Relaxed structures from a DFT study of Cu at the Σ5 (310)[001] symmetric tilt grain boundary in bcc Ta

They can include metastable forms and reference structures, such as a clean host or a free molecule. Learned potentials proposed many of the starting structures, and made any amorphous part.

A periodic cell (CuTa151), relaxed in r2SCAN with the first 24 atoms held:
152
Lattice="9.9145 0 0 -3.3048 10.4508 0 0 0 27.0863" pbc="T T T"
Ta 5.351 3.346 0.003
Ta 3.698 8.571 0.003
Ta 8.88 0.221 0.756
Ta 2.652 3.876 0.762
Ta 7.227 5.446 0.756
Ta 1 9.101 0.762
Ta 0.131 5.196 1.032
Ta -1.521 10.422 1.032
Ta 4.112 1.633 1.996
Ta 0.39 2.349 1.955
Ta 2.46 6.859 1.996
Ta -1.262 7.575 1.955
Ta 3.286 4.246 25.09
Ta -0.436 4.962 25.131
Ta 1.633 9.471 25.09
Ta -2.088 10.188 25.131
Ta 0.958 2.584 26.054
Ta -0.695 7.809 26.054
Ta 3.478 1.263 26.324
Ta 8.053 2.833 26.33
Ta 1.826 6.488 26.324
Ta 6.401 8.059 26.33
Ta 6.177 0.733 27.083
Ta 4.524 5.959 27.083
Ta 7.123 2.414 2.054
Ta 5.472 7.643 2.051
Ta 3.472 9.775 2.75
Ta 5.125 4.55 2.756
Ta -1.282 4.46 3.179
Ta -2.932 9.686 3.184
Ta 2.101 4.334 3.311
Ta 0.449 9.557 3.313
Ta 2.062 1.299 4.136
Ta 8.644 1.296 4.11
Ta 0.409 6.525 4.139
Ta 6.988 6.526 4.103
Ta 5.442 1.32 4.287
Ta 3.787 6.553 4.287
Ta 7.017 3.437 5.139
Ta 3.769 3.362 5.237
Ta 2.115 8.586 5.245
Ta 5.359 8.667 5.151
Ta 0.384 3.359 5.254
Ta -1.268 8.582 5.259
Ta 7.033 0.284 6.248
Ta -1.242 5.503 6.248
Ta 5.377 5.512 6.236
Ta 3.684 0.239 6.282
Ta 0.41 0.268 6.259
Ta 2.024 5.466 6.281
Ta 2.044 2.348 7.326
Ta 5.4 2.395 7.281
Ta 8.674 2.357 7.315
Ta 0.393 7.571 7.344
Ta 3.717 7.625 7.292
Ta 7.021 7.604 7.324
Ta 3.656 4.501 8.331
Ta 7.042 4.508 8.303
Ta 2 9.73 8.33
Ta 0.41 4.423 8.424
Ta -1.244 9.637 8.439
Ta 5.393 9.714 8.352
Ta 3.652 1.314 9.275
Ta 1.97 6.526 9.337
Ta 5.376 6.583 9.346
Ta 7.026 1.346 9.425
Ta 0.417 1.323 9.452
Ta -1.269 6.578 9.501
Ta 5.348 3.534 10.238
Ta 3.636 8.754 10.264
Ta 8.686 3.426 10.372
Ta 7 8.609 10.47
Ta 2.282 3.282 10.777
Ta 0.589 8.545 10.765
Ta 1.979 0.184 11.47
Ta 0.281 5.412 11.495
Ta 3.503 6.095 11.477
Ta 8.669 0.271 11.601
Ta 5.013 0.949 11.553
Ta 6.868 5.585 11.666
Ta 7.317 2.731 12.521
Cu 5.724 8.098 12.744
Ta 0.198 2.373 12.775
Ta 4.72 3.833 12.777
Ta -1.46 7.627 12.808
Ta 3.21 9.145 12.813
Ta 2.896 1.836 13.541
Ta 2.069 4.476 13.505
Ta 1.317 7.092 13.47
Ta 0.476 9.697 13.54
Ta 4.058 6.507 14.142
Ta 5.644 1.373 14.308
Ta -0.643 5.028 14.26
Ta -2.244 10.196 14.281
Ta 8.148 0.026 14.569
Ta 6.463 5.079 14.577
Ta 7.929 2.83 15.523
Ta 4.091 3.588 15.526
Ta 6.253 8.079 15.469
Ta 2.586 8.731 15.521
Ta 1.13 2.81 15.581
Ta -0.474 8.011 15.565
Ta 1.525 5.886 16.212
Ta 3.137 0.663 16.296
Ta 9.568 0.745 16.71
Ta 7.882 5.989 16.681
Ta 6.176 0.853 16.842
Ta 4.5 6.139 16.76
Ta -0.371 3.929 17.645
Ta 6.188 3.918 17.64
Ta -2.028 9.13 17.626
Ta 4.574 9.141 17.658
Ta 2.812 3.909 17.824
Ta 1.183 9.107 17.782
Ta 1.256 1.776 18.68
Ta -0.408 7.006 18.658
Ta 2.852 7.082 18.735
Ta 6.223 7.076 18.748
Ta 4.495 1.86 18.754
Ta 7.883 1.863 18.773
Ta 1.228 4.945 19.778
Ta 7.848 4.949 19.763
Ta 4.579 4.986 19.795
Ta -0.413 10.16 19.761
Ta 2.924 10.201 19.795
Ta 6.207 10.176 19.773
Ta 2.868 2.838 20.808
Ta -0.411 2.868 20.844
Ta 6.213 2.879 20.831
Ta -2.061 8.092 20.832
Ta 1.216 8.06 20.8
Ta 4.563 8.102 20.828
Ta 1.22 0.729 21.836
Ta 4.605 0.732 21.845
Ta -0.438 5.959 21.833
Ta 2.953 5.963 21.845
Ta 7.845 0.812 21.938
Ta 6.196 6.04 21.934
Ta 4.624 3.923 22.799
Ta 2.971 9.146 22.798
Ta -0.41 9.126 22.95
Ta 1.243 3.904 22.957
Ta 7.817 3.901 22.976
Ta 6.167 9.127 22.975
Ta 2.932 1.712 23.775
Ta 1.279 6.937 23.773
Ta -0.454 1.84 23.907
Ta -2.105 7.066 23.905
Ta 5.951 1.929 24.338
Ta 4.3 7.155 24.337
Ta 6.299 5.024 25.033
Ta 4.647 10.248 25.034

A periodic cell (CuTa151), relaxed in r2SCAN with the first 24 atoms held:
152
Lattice="9.9145 0 0 -3.3048 10.4508 0 0 0 27.0863" pbc="T T T"
Ta 5.351 3.346 0.003
Ta 3.698 8.571 0.003
Ta 8.88 0.221 0.756
Ta 2.652 3.876 0.762
Ta 7.227 5.446 0.756
Ta 1 9.101 0.762
Ta 0.131 5.196 1.032
Ta -1.521 10.422 1.032
Ta 4.112 1.633 1.996
Ta 0.39 2.349 1.955
Ta 2.46 6.859 1.996
Ta -1.262 7.575 1.955
Ta 3.286 4.246 25.09
Ta -0.436 4.962 25.131
Ta 1.633 9.471 25.09
Ta -2.088 10.188 25.131
Ta 0.958 2.584 26.054
Ta -0.695 7.809 26.054
Ta 3.478 1.263 26.324
Ta 8.053 2.833 26.33
Ta 1.826 6.488 26.324
Ta 6.401 8.059 26.33
Ta 6.177 0.733 27.083
Ta 4.524 5.959 27.083
Ta 7.119 2.408 2.058
Ta 5.467 7.635 2.057
Ta 5.119 4.545 2.753
Ta 3.464 9.77 2.753
Ta -1.285 4.451 3.183
Ta -2.936 9.677 3.184
Ta 2.101 4.324 3.318
Ta 0.447 9.548 3.319
Ta 8.637 1.283 4.111
Ta 0.409 6.513 4.149
Ta 6.986 6.511 4.11
Ta 2.06 1.288 4.151
Ta 5.428 1.306 4.301
Ta 3.778 6.535 4.299
Ta 7.007 3.419 5.149
Ta 5.356 8.646 5.15
Ta 0.38 3.34 5.262
Ta 3.755 3.341 5.265
Ta -1.269 8.567 5.262
Ta 2.102 8.57 5.268
Ta 5.363 5.483 6.244
Ta 0.404 0.25 6.257
Ta 3.671 0.212 6.304
Ta 7.013 0.259 6.253
Ta 2.021 5.437 6.298
Ta -1.248 5.476 6.255
Ta 8.656 2.335 7.32
Ta 5.354 2.358 7.309
Ta 3.708 7.583 7.311
Ta 7.009 7.562 7.314
Ta 2.046 2.318 7.363
Ta 0.401 7.541 7.363
Ta 7.006 4.471 8.319
Ta 5.353 9.701 8.319
Ta 0.413 4.394 8.423
Ta 3.648 4.473 8.377
Ta -1.234 9.615 8.435
Ta 1.993 9.703 8.388
Ta 3.62 1.288 9.415
Ta 7.008 1.327 9.402
Ta -1.237 6.497 9.448
Ta 1.988 6.482 9.412
Ta 5.354 6.547 9.389
Ta 0.405 1.272 9.464
Ta 5.29 3.47 10.328
Ta 3.656 8.692 10.307
Ta 8.69 3.35 10.374
Ta 7.028 8.572 10.364
Ta 2.146 3.282 10.729
Ta 0.541 8.472 10.773
Ta 5.189 0.643 11.517
Ta 0.26 5.28 11.519
Ta 6.909 5.464 11.542
Ta 3.532 5.875 11.532
Ta 1.883 0.082 11.551
Ta 8.527 0.258 11.595
Ta 7.347 2.788 12.625
Ta 5.69 7.989 12.614
Ta -1.478 7.503 12.786
Ta 0.175 2.263 12.86
Ta 4.773 3.727 12.899
Ta 3.112 8.84 12.897
Cu 2.032 4.317 13.392
Ta 2.915 1.771 13.457
Ta 1.201 6.888 13.503
Ta 0.418 9.56 13.578
Ta 5.622 1.042 14.194
Ta -0.617 4.905 14.334
Ta 3.811 6.197 14.256
Ta -2.275 10.163 14.318
Ta 6.488 5.469 14.438
Ta 8.163 0.166 14.488
Ta 7.75 2.914 15.506
Ta 6.028 8.132 15.483
Ta 1.289 2.89 15.557
Ta 4.504 3.265 15.595
Ta -0.564 7.957 15.568
Ta 2.731 8.47 15.572
Ta 3.045 0.722 16.303
Ta 1.35 5.952 16.41
Ta 9.578 0.85 16.66
Ta 7.863 6.005 16.698
Ta 6.181 0.91 16.782
Ta 4.516 6.134 16.802
Ta -0.36 3.93 17.592
Ta -2.049 9.178 17.605
Ta 2.889 3.96 17.698
Ta 6.238 3.985 17.701
Ta 1.185 9.161 17.68
Ta 4.579 9.234 17.678
Ta 1.292 1.831 18.627
Ta 4.517 1.906 18.704
Ta 7.895 1.904 18.747
Ta -0.39 7.052 18.657
Ta 2.849 7.147 18.724
Ta 6.213 7.139 18.767
Ta 1.247 4.975 19.72
Ta -0.4 10.199 19.716
Ta 4.57 5.016 19.791
Ta 7.873 4.989 19.768
Ta 2.915 10.239 19.776
Ta 6.219 10.22 19.757
Ta -0.388 2.897 20.82
Ta 2.872 2.857 20.793
Ta 6.223 2.907 20.84
Ta -2.048 8.128 20.822
Ta 1.215 8.093 20.792
Ta 4.561 8.138 20.838
Ta 1.228 0.758 21.815
Ta 4.607 0.762 21.819
Ta -0.426 5.985 21.823
Ta 2.952 5.987 21.826
Ta 7.859 0.835 21.93
Ta 6.2 6.063 21.94
Ta 4.622 3.942 22.79
Ta 2.973 9.176 22.791
Ta 1.248 3.925 22.938
Ta -0.404 9.153 22.938
Ta 7.83 3.92 22.976
Ta 6.176 9.146 22.974
Ta 2.937 1.721 23.765
Ta 1.284 6.949 23.768
Ta -0.445 1.856 23.898
Ta -2.102 7.08 23.902
Ta 5.956 1.941 24.329
Ta 4.3 7.167 24.331
Ta 6.302 5.032 25.032
Ta 4.652 10.261 25.032

A periodic cell (CuTa151), relaxed in r2SCAN with the first 24 atoms held:
152
Lattice="9.9145 0 0 -3.3048 10.4508 0 0 0 27.0863" pbc="T T T"
Ta 5.351 3.346 0.003
Ta 3.698 8.571 0.003
Ta 8.88 0.221 0.756
Ta 2.652 3.876 0.762
Ta 7.227 5.446 0.756
Ta 1 9.101 0.762
Ta 0.131 5.196 1.032
Ta -1.521 10.422 1.032
Ta 4.112 1.633 1.996
Ta 0.39 2.349 1.955
Ta 2.46 6.859 1.996
Ta -1.262 7.575 1.955
Ta 3.286 4.246 25.09
Ta -0.436 4.962 25.131
Ta 1.633 9.471 25.09
Ta -2.088 10.188 25.131
Ta 0.958 2.584 26.054
Ta -0.695 7.809 26.054
Ta 3.478 1.263 26.324
Ta 8.053 2.833 26.33
Ta 1.826 6.488 26.324
Ta 6.401 8.059 26.33
Ta 6.177 0.733 27.083
Ta 4.524 5.959 27.083
Ta 7.123 2.416 2.053
Ta 5.471 7.638 2.055
Ta 5.119 4.546 2.749
Ta 3.469 9.777 2.752
Ta -1.284 4.458 3.182
Ta -2.934 9.686 3.181
Ta 2.1 4.33 3.313
Ta 0.453 9.556 3.31
Ta 2.065 1.3 4.131
Ta 8.642 1.301 4.11
Ta 0.414 6.53 4.127
Ta 6.987 6.52 4.112
Ta 5.439 1.327 4.293
Ta 3.791 6.544 4.287
Ta 5.366 8.665 5.146
Ta 7.002 3.438 5.158
Ta 2.121 8.596 5.242
Ta 0.383 3.357 5.254
Ta 3.765 3.363 5.263
Ta -1.268 8.591 5.25
Ta -1.25 5.492 6.245
Ta 3.688 0.243 6.29
Ta 0.418 0.277 6.26
Ta 7.027 0.289 6.253
Ta 2.033 5.46 6.279
Ta 5.375 5.502 6.25
Ta 2.07 2.326 7.319
Ta 5.356 2.38 7.329
Ta 8.67 2.362 7.314
Ta 0.39 7.579 7.298
Ta 3.754 7.618 7.272
Ta 7.019 7.577 7.31
Ta 7.02 4.478 8.329
Ta 5.396 9.715 8.311
Ta 0.405 4.409 8.39
Ta 3.632 4.479 8.352
Ta -1.206 9.673 8.438
Ta 2.014 9.735 8.365
Ta 1.993 6.603 9.223
Ta 3.625 1.337 9.428
Ta 7.061 1.352 9.399
Ta -1.21 6.54 9.412
Ta 5.336 6.531 9.415
Ta 0.438 1.308 9.452
Ta 5.295 3.441 10.289
Ta 3.704 8.748 10.288
Ta 8.719 3.369 10.395
Ta 7.052 8.6 10.362
Cu 2.098 3.381 10.683
Ta 0.659 8.488 10.84
Ta 0.291 5.436 11.429
Ta 1.968 0.09 11.515
Ta 5.282 0.663 11.493
Ta 7.069 5.449 11.52
Ta 3.277 6.15 11.491
Ta 8.675 0.245 11.588
Ta 5.647 7.755 12.513
Ta 7.322 2.717 12.567
Ta 0.216 2.318 12.757
Ta 4.844 4.07 12.796
Ta -1.475 7.579 12.809
Ta 3.179 8.965 12.899
Ta 3.007 1.841 13.382
Ta 2.066 4.392 13.448
Ta 1.219 7.012 13.549
Ta 0.463 9.664 13.578
Ta 5.652 1.253 14.249
Ta -0.618 4.927 14.239
Ta 3.881 6.415 14.302
Ta -2.244 10.22 14.291
Ta 8.158 0.106 14.541
Ta 6.523 5.392 14.536
Ta 1.176 2.761 15.525
Ta 7.849 2.881 15.502
Ta 4.183 3.525 15.476
Ta 6.123 8.122 15.454
Ta -0.559 7.979 15.576
Ta 2.558 8.672 15.593
Ta 3.129 0.676 16.25
Ta 1.457 5.835 16.271
Ta 9.558 0.77 16.699
Ta 7.879 5.97 16.731
Ta 6.145 0.89 16.806
Ta 4.525 6.118 16.844
Ta -0.371 3.899 17.622
Ta -2.04 9.143 17.624
Ta 6.198 3.931 17.662
Ta 4.545 9.174 17.677
Ta 2.844 3.896 17.775
Ta 1.149 9.13 17.787
Ta 1.257 1.788 18.661
Ta 4.494 1.869 18.745
Ta -0.408 7.007 18.673
Ta 2.834 7.093 18.745
Ta 7.871 1.875 18.764
Ta 6.213 7.101 18.786
Ta 1.233 4.937 19.754
Ta 4.575 4.988 19.799
Ta 7.853 4.956 19.769
Ta -0.422 10.168 19.763
Ta 2.915 10.215 19.799
Ta 6.199 10.189 19.768
Ta 2.863 2.837 20.798
Ta -0.409 2.872 20.834
Ta 6.212 2.884 20.84
Ta -2.063 8.1 20.841
Ta 1.211 8.062 20.802
Ta 4.554 8.11 20.841
Ta 1.215 0.734 21.836
Ta 4.603 0.738 21.843
Ta -0.437 5.959 21.835
Ta 2.947 5.963 21.843
Ta 7.848 0.817 21.939
Ta 6.194 6.043 21.945
Ta 4.619 3.926 22.797
Ta 2.969 9.153 22.8
Ta 1.242 3.904 22.95
Ta 7.819 3.904 22.98
Ta -0.411 9.13 22.951
Ta 6.166 9.13 22.982
Ta 2.933 1.714 23.772
Ta 1.278 6.938 23.773
Ta -0.452 1.844 23.906
Ta -2.106 7.067 23.909
Ta 5.952 1.932 24.336
Ta 4.298 7.157 24.337
Ta 6.298 5.024 25.033
Ta 4.647 10.253 25.035

A slab (CuTa151, net moment 0.6 μB), relaxed in r2SCAN with the first 24 atoms held:
152
Lattice="9.9145 0 0 -3.3048 10.4508 0 0 0 38.6" pbc="T T F"
Ta 3.282 4.238 17.803
Ta -0.467 4.982 17.841
Ta 1.629 9.464 17.803
Ta -2.119 10.208 17.841
Ta 0.947 2.612 18.764
Ta -0.705 7.838 18.764
Ta 3.464 1.256 19.032
Ta 8.037 2.838 19.034
Ta 1.811 6.482 19.032
Ta 6.385 8.064 19.034
Ta 6.165 0.733 19.792
Ta 5.338 3.345 19.808
Ta 4.513 5.958 19.792
Ta 3.685 8.571 19.808
Ta 8.867 0.224 20.561
Ta 2.639 3.868 20.572
Ta 7.214 5.449 20.561
Ta 0.987 9.093 20.572
Ta 0.122 5.22 20.834
Ta -1.531 10.446 20.834
Ta 4.119 1.629 21.799
Ta 0.365 2.369 21.759
Ta 2.466 6.854 21.799
Ta -1.287 7.594 21.759
Ta 6.025 1.872 6.528
Ta 1.365 7.123 6.503
Ta 4.392 7.095 6.509
Cu 3.048 1.836 6.683
Ta 2.865 4.981 7.309
Ta 1.255 10.157 7.349
Ta 6.173 5.024 7.397
Ta -0.444 5.141 7.355
Ta 4.509 10.241 7.381
Ta -2.108 10.344 7.406
Ta 7.838 2.925 8.246
Ta 6.193 8.131 8.248
Ta 1.153 2.942 8.264
Ta -0.456 8.133 8.261
Ta 4.56 2.973 8.395
Ta 2.883 8.127 8.423
Ta 2.859 0.799 9.343
Ta 9.479 0.817 9.338
Ta 7.834 6.035 9.349
Ta 6.186 0.845 9.353
Ta 1.212 6.025 9.357
Ta 4.545 6.06 9.378
Ta -2.079 9.19 10.34
Ta 2.863 3.944 10.384
Ta -0.425 3.95 10.366
Ta 6.21 3.975 10.413
Ta 1.204 9.181 10.41
Ta 4.544 9.19 10.406
Ta 1.229 1.845 11.413
Ta -0.428 7.076 11.445
Ta 4.519 1.857 11.459
Ta 7.84 1.863 11.473
Ta 2.872 7.076 11.486
Ta 6.186 7.096 11.471
Ta 1.208 4.971 12.489
Ta 4.548 4.979 12.5
Ta 7.839 4.984 12.515
Ta -0.446 10.194 12.496
Ta 2.89 10.213 12.495
Ta 6.186 10.209 12.506
Ta -0.425 2.89 13.541
Ta 2.846 2.856 13.521
Ta 6.193 2.898 13.543
Ta -2.082 8.117 13.546
Ta 1.192 8.091 13.532
Ta 4.544 8.127 13.549
Ta 4.585 0.763 14.547
Ta 2.931 5.985 14.541
Ta 1.189 0.757 14.559
Ta 7.832 0.829 14.648
Ta -0.463 5.981 14.567
Ta 6.18 6.053 14.655
Ta 4.607 3.935 15.505
Ta 2.954 9.165 15.51
Ta 1.225 3.928 15.663
Ta 7.798 3.905 15.699
Ta 6.147 9.132 15.696
Ta -0.428 9.158 15.662
Ta 2.912 1.724 16.491
Ta 1.264 6.949 16.492
Ta -0.471 1.851 16.626
Ta -2.124 7.076 16.629
Ta 5.921 1.94 17.06
Ta 4.269 7.165 17.058
Ta 6.277 5.025 17.746
Ta 4.626 10.251 17.745
Ta 7.114 2.417 21.85
Ta 5.461 7.643 21.849
Ta 5.103 4.556 22.539
Ta 3.451 9.781 22.54
Ta -1.293 4.474 22.977
Ta -2.946 9.7 22.977
Ta 2.091 4.341 23.108
Ta 0.439 9.567 23.108
Ta 2.059 1.326 23.934
Ta 8.629 1.302 23.901
Ta 6.976 6.528 23.901
Ta 0.406 6.552 23.935
Ta 5.442 1.326 24.1
Ta 3.789 6.551 24.101
Ta 0.371 3.379 25.045
Ta 7.01 3.449 24.959
Ta -1.281 8.604 25.045
Ta 5.358 8.675 24.959
Ta 3.762 3.381 25.056
Ta 2.11 8.607 25.056
Ta 0.399 0.291 26.047
Ta -1.253 5.517 26.047
Ta 3.681 0.252 26.077
Ta 7.026 0.287 26.062
Ta 2.028 5.478 26.077
Ta 5.374 5.513 26.062
Ta 2.052 2.365 27.099
Ta 5.369 2.369 27.085
Ta 8.66 2.378 27.09
Ta 0.399 7.59 27.099
Ta 3.717 7.594 27.085
Ta 7.007 7.603 27.09
Ta 0.402 4.466 28.147
Ta 3.705 4.476 28.145
Ta 7.01 4.481 28.127
Ta -1.25 9.692 28.147
Ta 2.052 9.701 28.145
Ta 5.358 9.706 28.127
Ta 0.4 1.333 29.231
Ta 3.705 1.328 29.244
Ta 7.013 1.34 29.244
Ta -1.252 6.558 29.231
Ta 2.053 6.553 29.244
Ta 5.361 6.566 29.244
Ta 2.054 3.425 30.246
Ta 5.358 3.43 30.231
Ta 8.663 3.431 30.244
Ta 0.401 8.65 30.246
Ta 3.705 8.656 30.231
Ta 7.01 8.656 30.244
Ta 2.054 0.359 31.311
Ta 5.36 0.361 31.308
Ta 8.657 0.368 31.308
Ta 0.402 5.585 31.311
Ta 3.707 5.587 31.308
Ta 7.004 5.593 31.308
Ta 0.402 2.455 32.102
Ta 3.711 2.462 32.103
Ta 7.004 2.471 32.101
Ta -1.251 7.681 32.102
Ta 2.059 7.687 32.103
Ta 5.352 7.696 32.101

A slab (CuTa151, net moment 0.6 μB), relaxed in r2SCAN with the first 24 atoms held:
152
Lattice="9.9145 0 0 -3.3048 10.4508 0 0 0 38.6" pbc="T T F"
Ta 3.282 4.238 17.803
Ta -0.467 4.982 17.841
Ta 1.629 9.464 17.803
Ta -2.119 10.208 17.841
Ta 0.947 2.612 18.764
Ta -0.705 7.838 18.764
Ta 3.464 1.256 19.032
Ta 8.037 2.838 19.034
Ta 1.811 6.482 19.032
Ta 6.385 8.064 19.034
Ta 6.165 0.733 19.792
Ta 5.338 3.345 19.808
Ta 4.513 5.958 19.792
Ta 3.685 8.571 19.808
Ta 8.867 0.224 20.561
Ta 2.639 3.868 20.572
Ta 7.214 5.449 20.561
Ta 0.987 9.093 20.572
Ta 0.122 5.22 20.834
Ta -1.531 10.446 20.834
Ta 4.119 1.629 21.799
Ta 0.365 2.369 21.759
Ta 2.466 6.854 21.799
Ta -1.287 7.594 21.759
Ta 2.956 1.945 6.501
Ta 6.058 1.907 6.527
Ta 1.348 7.135 6.507
Cu 4.39 7.023 6.724
Ta 2.771 4.943 7.31
Ta -0.398 5.137 7.307
Ta 1.193 10.242 7.336
Ta -2.112 10.376 7.349
Ta 6.234 4.997 7.408
Ta 4.533 10.251 7.379
Ta 7.881 2.913 8.245
Ta 6.267 8.181 8.246
Ta 1.151 2.893 8.293
Ta -0.453 8.152 8.282
Ta 4.516 2.931 8.392
Ta 2.82 8.201 8.386
Ta 1.212 6.048 9.337
Ta 7.841 6.044 9.33
Ta 4.554 6.059 9.336
Ta 2.848 0.828 9.359
Ta 6.19 0.837 9.355
Ta 9.477 0.789 9.36
Ta -0.429 3.959 10.39
Ta 2.871 3.972 10.409
Ta 6.193 3.99 10.375
Ta -2.08 9.183 10.384
Ta 1.198 9.199 10.431
Ta 4.535 9.181 10.355
Ta -0.434 7.078 11.446
Ta 6.181 7.091 11.435
Ta 1.218 1.857 11.458
Ta 4.524 1.87 11.483
Ta 7.83 1.87 11.465
Ta 2.877 7.084 11.451
Ta 1.212 4.981 12.483
Ta 4.544 4.987 12.505
Ta 7.831 4.989 12.51
Ta -0.449 10.201 12.491
Ta 2.896 10.214 12.496
Ta 6.17 10.208 12.514
Ta -0.434 2.899 13.545
Ta 2.841 2.873 13.538
Ta 6.196 2.904 13.543
Ta -2.089 8.121 13.543
Ta 1.196 8.093 13.528
Ta 4.539 8.122 13.531
Ta 4.587 0.767 14.546
Ta 2.935 5.996 14.544
Ta 1.185 0.76 14.565
Ta -0.465 5.988 14.558
Ta 6.178 6.059 14.647
Ta 7.83 0.832 14.652
Ta 4.608 3.945 15.507
Ta 2.954 9.165 15.504
Ta 1.225 3.937 15.668
Ta 7.796 3.911 15.697
Ta 6.142 9.132 15.694
Ta -0.429 9.161 15.671
Ta 2.913 1.724 16.491
Ta 1.259 6.951 16.489
Ta -0.473 1.854 16.625
Ta -2.125 7.08 16.624
Ta 5.922 1.942 17.061
Ta 4.268 7.167 17.059
Ta 6.279 5.027 17.747
Ta 4.626 10.251 17.746
Ta 7.114 2.417 21.85
Ta 5.462 7.642 21.85
Ta 5.103 4.556 22.54
Ta 3.451 9.781 22.539
Ta -1.293 4.474 22.977
Ta -2.945 9.699 22.977
Ta 2.091 4.341 23.108
Ta 0.439 9.566 23.108
Ta 2.059 1.326 23.934
Ta 8.629 1.302 23.901
Ta 6.976 6.528 23.901
Ta 0.407 6.552 23.935
Ta 5.442 1.326 24.1
Ta 3.789 6.551 24.101
Ta 0.371 3.379 25.045
Ta 7.01 3.449 24.959
Ta -1.281 8.604 25.045
Ta 5.357 8.675 24.959
Ta 3.762 3.381 25.056
Ta 2.109 8.607 25.056
Ta 0.399 0.291 26.047
Ta -1.253 5.517 26.047
Ta 3.681 0.252 26.077
Ta 7.026 0.287 26.062
Ta 2.028 5.478 26.077
Ta 5.374 5.513 26.062
Ta 2.052 2.365 27.099
Ta 5.369 2.369 27.085
Ta 8.66 2.378 27.09
Ta 0.399 7.59 27.099
Ta 3.717 7.594 27.085
Ta 7.007 7.603 27.09
Ta 0.402 4.466 28.147
Ta 3.705 4.476 28.145
Ta 7.01 4.481 28.127
Ta -1.25 9.692 28.147
Ta 2.052 9.701 28.145
Ta 5.357 9.706 28.127
Ta 0.4 1.333 29.231
Ta 3.705 1.328 29.244
Ta 7.013 1.341 29.244
Ta -1.252 6.559 29.231
Ta 2.053 6.553 29.244
Ta 5.361 6.566 29.244
Ta 2.054 3.425 30.246
Ta 5.358 3.431 30.231
Ta 8.663 3.431 30.244
Ta 0.401 8.65 30.246
Ta 3.705 8.656 30.231
Ta 7.01 8.657 30.244
Ta 2.054 0.36 31.311
Ta 5.359 0.362 31.308
Ta 8.657 0.368 31.308
Ta 0.402 5.585 31.311
Ta 3.707 5.587 31.308
Ta 7.004 5.593 31.308
Ta 0.402 2.456 32.102
Ta 3.711 2.462 32.103
Ta 7.004 2.471 32.101
Ta -1.251 7.681 32.102
Ta 2.059 7.688 32.103
Ta 5.351 7.696 32.101
